compound, space group, system, method, result
Ba3CdO4, Cmmm, -, LDA, min. optical phonon freq. at Γ (imag. as negative) -127.5 1/cm; average ε∞ 4.794; static refractive index n(0) averaged over directions 2.189
LaHfSbO₆, P312, -, SevenNet-0 (machine-learned potential), min. optical phonon freq. at Γ (imag. as negative) 100.1 1/cm
Ca3Hg3As2Sb, P-62m, -, PBEsol, min. optical phonon freq. at Γ (imag. as negative) 33.86 1/cm
CoPTe, P2₁3, -, PBEsol, min. optical phonon freq. at Γ (imag. as negative) 116.7 1/cm; double refraction (ne − no) 0.000
Ba2IrCuO6, Fm-3m, -, PBEsol, min. optical phonon freq. at Γ (imag. as negative) -240.2 1/cm
Sn5SSe3Te, I4mm, -, MACE-MPA-0 (machine-learned potential), min. optical phonon freq. at Γ (imag. as negative) -81.41 1/cm
CaMgAl₄, F4̄3m, -, PBEsol, min. optical phonon freq. at Γ (imag. as negative) 154.6 1/cm
Sc₄FeCo, P4/mmm, -, PBEsol, min. optical phonon freq. at Γ (imag. as negative) 66.39 1/cm
LaPbBi₂, P4/mmm, -, PET-OMat-S (machine-learned potential), min. optical phonon freq. at Γ (imag. as negative) 61.16 1/cm
Ba₂BiNbO₆, C2/m, -, MACE-MPA-0 (machine-learned potential), min. optical phonon freq. at Γ (imag. as negative) 38.09 1/cm
SrPdTl, P-62m, -, r2SCAN, min. optical phonon freq. at Γ (imag. as negative) 54.73 1/cm
TiSiSe, P4/nmm, with the lattice vectors of ZrSiSe, PBEsol, min. optical phonon freq. at Γ (imag. as negative) 105.3 1/cm